Computed values

| crystal | symmetry | case | functional | remark | result |
|---|---|---|---|---|---|
| FeSe | P63/mmc | - | PBEsol+DMFT | - | largest long-lived d-shell local moment in the paramagnetic state 1.411 μB; maximum instantaneous local moment of a d shell 2.146 μB; quasiparticle mass enhancement 2.981 |
| ZnRu2W | Fm-3m | external pressure of 10 GPa | PBEsol+DMFT | - | largest long-lived d-shell local moment in the paramagnetic state 0.000 μB; maximum instantaneous local moment of a d shell 1.453 μB; quasiparticle mass enhancement 1.063 |
| In2AgAuNi | P3m1 | - | PBEsol+DMFT | - | largest long-lived d-shell local moment in the paramagnetic state 0.101 μB; maximum instantaneous local moment of a d shell 0.976 μB; quasiparticle mass enhancement 1.258 |
| TiMo5Ge2 | P-4m2 | - | PBEsol+DMFT | - | largest long-lived d-shell local moment in the paramagnetic state 0.051 μB; maximum instantaneous local moment of a d shell 1.750 μB; quasiparticle mass enhancement 1.107 |
| Rb2LiRhBr6 | P-3m1 | - | PBEsol+DMFT | - | largest long-lived d-shell local moment in the paramagnetic state 0.000 μB; maximum instantaneous local moment of a d shell 1.119 μB |
| Co3Hf | Pm-3m | at the lattice parameters of HfIr3 | PBEsol+DMFT | - | largest long-lived d-shell local moment in the paramagnetic state 0.843 μB; maximum instantaneous local moment of a d shell 1.609 μB; quasiparticle mass enhancement 2.722 |
| Mg2NbAg3 | P4/mmm | on the lattice of Mg2NbPd3 | PBEsol+DMFT | - | largest long-lived d-shell local moment in the paramagnetic state 0.149 μB; maximum instantaneous local moment of a d shell 1.800 μB; quasiparticle mass enhancement 1.095 |
| Y2Ni2Al | Immm | - | PBEsol+DMFT | - | largest long-lived d-shell local moment in the paramagnetic state 0.051 μB; maximum instantaneous local moment of a d shell 1.002 μB; quasiparticle mass enhancement 1.139 |
| MoW2Ta | Immm | external pressure of 16 GPa | PBEsol+DMFT | - | largest long-lived d-shell local moment in the paramagnetic state 0.000 μB; maximum instantaneous local moment of a d shell 1.702 μB; quasiparticle mass enhancement 1.018 |
| L12 Fe3Pt | Pm-3m | -3% biaxial strain in the (111) plane | PBEsol+DMFT | - | largest long-lived d-shell local moment in the paramagnetic state 2.178 μB; maximum instantaneous local moment of a d shell 2.590 μB |
| Nb6IrPt | Pm-3 | - | PBEsol+DMFT | - | largest long-lived d-shell local moment in the paramagnetic state 0.076 μB; maximum instantaneous local moment of a d shell 1.728 μB; quasiparticle mass enhancement 1.105 |
| VRb2F4 | I4/mmm | - | PBEsol+DMFT | - | largest long-lived d-shell local moment in the paramagnetic state 2.982 μB; maximum instantaneous local moment of a d shell 3.011 μB |
| Ni2PtPdGeSi | P4mm | - | PBEsol+DMFT | - | largest long-lived d-shell local moment in the paramagnetic state 0.000 μB; maximum instantaneous local moment of a d shell 0.959 μB; quasiparticle mass enhancement 1.100 |
| RhLiS2 | P-3m1 | - | PBEsol+DMFT | - | largest long-lived d-shell local moment in the paramagnetic state 0.000 μB; maximum instantaneous local moment of a d shell 1.161 μB |
| Ni5Co | P4/mmm | - | PBEsol+DMFT | - | largest long-lived d-shell local moment in the paramagnetic state 1.162 μB; maximum instantaneous local moment of a d shell 1.724 μB; quasiparticle mass enhancement 2.415 |
| Rh | Fm-3m | - | PBEsol+DMFT | - | largest long-lived d-shell local moment in the paramagnetic state 0.132 μB; maximum instantaneous local moment of a d shell 1.326 μB; quasiparticle mass enhancement 1.225 |
| CoFeTe2 | P-3m1 | - | PBEsol+DMFT | - | largest long-lived d-shell local moment in the paramagnetic state 0.698 μB; maximum instantaneous local moment of a d shell 1.811 μB; quasiparticle mass enhancement 1.739 |
| ZnNiAs | F-43m | - | PBEsol+DMFT | - | largest long-lived d-shell local moment in the paramagnetic state 0.053 μB; maximum instantaneous local moment of a d shell 0.945 μB; quasiparticle mass enhancement 1.158 |
| Ga4V3Ta | Cm | - | PBEsol+DMFT | - | largest long-lived d-shell local moment in the paramagnetic state 0.225 μB; maximum instantaneous local moment of a d shell 1.873 μB; quasiparticle mass enhancement 1.251 |
| IrNi7 | Fm-3m | - | PBEsol+DMFT | - | largest long-lived d-shell local moment in the paramagnetic state 0.472 μB; maximum instantaneous local moment of a d shell 1.052 μB; quasiparticle mass enhancement 2.007 |
| RuScBa2O6 | Fm-3m | - | PBEsol+DMFT | not the ground state | largest long-lived d-shell local moment in the paramagnetic state 2.310 μB; maximum instantaneous local moment of a d shell 2.634 μB |
| AuAgNi8 | P2/m | - | PBEsol+DMFT | - | largest long-lived d-shell local moment in the paramagnetic state 0.412 μB; maximum instantaneous local moment of a d shell 1.044 μB; quasiparticle mass enhancement 2.688 |
| Ni4ZrHfB4 | Cmmm | - | PBEsol+DMFT | - | largest long-lived d-shell local moment in the paramagnetic state 0.085 μB; maximum instantaneous local moment of a d shell 1.075 μB; quasiparticle mass enhancement 1.202 |
| Mn6N | P-31m | -1.6% biaxial strain in the (0001) plane | PBEsol+DMFT | - | largest long-lived d-shell local moment in the paramagnetic state 0.533 μB; maximum instantaneous local moment of a d shell 2.123 μB; quasiparticle mass enhancement 1.699 |